Computed values

r2SCAN+rVV10 gives AlPd6Mn (P4/mmm, no. 123) a DOS within ~0.4 eV of EF of 0.746 states/eV per atom, a spin polarization near the Fermi level of -4.00 % and a highest spin magnetic moment among all atomic sites of 4.221 Bohr magnetons.
HSE06 hybrid DFT gives Hg2MgTe3(010) (Cc, no. 9) (20.6 Å film) an E_vac − E_VBM of 5.5 eV.